Computed values

Compound  System  Method  Remark  Contribution of the assigned motion to the band [%]
alpha-cristobalite SiO2 (101) surface carrying 4.9 × 10¹⁴ single silanols/cm²  band of the bend of CH bonded to two C and Ir (mixed with the C-C stretch of CH bonded to two C and Ir; scissor of CH2 bonded to two C; the highest in wavenumber of 8 such; one mode per cell) at the reacting site after the step O-H* + Ir(EtCp)(cod) → O-Ir(cod)* + EtCpH (cod = 1,5-cyclooctadiene), cell area 1.6 nm²  r²SCAN+rVV10  the product may have lower forms  34